Simulation summary

Calculations on the Zr(Si) defect in CoSi2 in Fm-3m with RPBE (remark: not checked against measurements) yield a formation energy above that of the most favorable Zr site, at the Co-rich extreme where the formation energy of a native defect falls to zero of 0.00 eV, a formation energy above that of the most favorable Zr site, at the Si-rich extreme where the formation energy of a native defect falls to zero of 0.22 eV and a formation energy relative to the most stable Zr site, at the midpoint of the chemical potential range of 0.00 eV.